{"formula": "gas-phase reaction PH2F → PH + HF", "xc": "r2SCAN-D4//PBE0-D3(BJ)", "remark": "not checked against measurements; the program warned about an electronic state; the products need a change of spin", "H_TS − H_reactants at 298 K, single step [kJ mol⁻¹]": 299.9}
{"formula": "GaN", "case": "arsenic incorporated on the nitrogen sublattice complexed with a nitrogen vacancy, q = +1", "xc": "r²SCAN", "remark": "such values missed their lab check", "ΔE_B(N 1s) w.r.t. perfect bulk (initial-state approx., 1 atom, 4.7 Å from defect center) [eV]": 0.48}
{"formula": "slab model of the tetragonal Hf0.5Zr0.5O2 (100) surface (P42/nmc, free-standing, 8 cation layers)", "case": "alternating Hf/Zr planes, NH replacing O at a coverage of 3 per 37 Å² per side, indexed to a 3.6 × 3.6 × 5.2 Å cell", "xc": "r2SCAN+rVV10", "remark": "not checked against measurements; it may have no barrier to the lower form; only metastable", "effective coordination number (ECN) in cation layer 1 from the surface, top and bottom averaged": 5.5, "effective coordination number (ECN) in cation layer 2 from the surface, top and bottom averaged": 6.6, "effective coordination number (ECN) in cation layer 3 from the surface, top and bottom averaged": 6.9, "effective coordination number (ECN) in cation layer 4 from the surface, top and bottom averaged": 6.7}
{"formula": "RuAl(110) (clean surface)", "case": "surface Ru atom (bonded to 6 Al and 4 Ru, and to 2 O of the adsorbate; 0.1 Å above the adsorbate-free surface's top heavy atom) beside reacted O3 (split into 3 × O (on Al and Ru)), adsorbate coverage of 1.00 per nm²", "xc": "PBEsol ΔSCF on r2SCAN+rVV10 geometries", "remark": "its lab check passed, but had no case like this; its calibration, in a metal, may not carry over; other products may be lower", "Fermi-referenced Ru 3d5/2 XPS binding energy calibrated to a single measured peak [eV]": 279.45}